Calculations on Ga_i in amorphous Si3N4 (q = +2, average of the lowest-energy sites of the cells) with r2SCAN (remark: this method missed its lab check; a learned potential made the glass; the guest binds to a flaw of the glass in some cells; charge or spin leaves the guest in some cells) yield a distance from Ga to its nearest neighbor of 1.91 Å.

Calculations on Ga on Mo's site at the 1/2⟨111⟩ screw dislocation in Mo (Im-3m) (Burgers vector 1/2⟨111⟩, line along ⟨111⟩, one defect per 8.1 Å of line) with PBEsol yield a d_NN(Ga) at the dislocation core of 2.64 Å, a net charge of Ga at the dislocation core from Löwdin population analysis of -0.85 e, a distance from the dislocation core center to the most stable site of 1.6 Å and an excess Voronoi volume of its most stable site in the clean dislocation core of 3.3 %.

Calculations on Ga on As's site at the perfect screw dislocation in AsGa (F-43m, cubic) (Burgers vector 1/2⟨110⟩, line along ⟨110⟩, core structure: glide set, reconstructed with a double period, one defect per 16.0 Å of line) with r2SCAN yield a shortest interatomic distance from Ga in the bulk crystal (charge state -1) of 2.38 Å, a q_Löwdin(Ga), bulk, defect charge -1 of -0.25 e and a Hirshfeld μ(Ga), bulk site, charge state -1 of 0.20 Bohr magnetons.

With PBEsol, we obtain for Ga on W's site at the 1/2⟨111⟩ screw dislocation in W (Im-3m, cubic) (dislocation with b = 1/2⟨111⟩ lying along ⟨111⟩, defect–image distance 8.2 Å along the line) a d_NN(Ga) at the dislocation core of 2.65 Å, a net charge of Ga at the dislocation core from Löwdin population analysis of -0.81 e, a distance from the dislocation core center to the most stable site of 1.5 Å and an excess Voronoi volume of its most stable site in the clean dislocation core of 3.4 %.

Calculations on Ga on Ti's site at the prismatic ⟨a⟩ edge dislocation in Ti (P63/mmc, hexagonal) (1/3⟨11-20⟩(1-100) slip system, line direction ξ = [0001], 1 defect per 9.2 Å of line length) with PBEsol yield a nearest-neighbor distance of Ga in the bulk of 2.81 Å and a q_Löwdin(Ga), bulk of -1.10 e.